Simulation summary

compound, system, functional, remark, result
Si-Si cleavage reaction between F⁻(aq) and the Si(SiH3)F2-SiH3 cluster model of silicon, "plus 6 explicit H2O, etchant conc. 1 M, proceeding associatively", LC-ωPBE-D3(BJ)/SMD//B3LYP-D4, this method missed its lab check; the change with temperature is unreliable, per-bond log10 TST rate (rate in s⁻¹) for 1 M etchant at T = 80 °C 1.2
"initially bare Ru(10-10), after adsorbing 2.2 H per nm²", 0.92 nm² cell, r²SCAN+rVV10, its electronic state is in doubt; r2SCAN+rVV10's magnetism here may be an artefact; this method missed its lab check on level shifts, WF 5.05 eV; ΔWF vs. unmodified surface 0.19 eV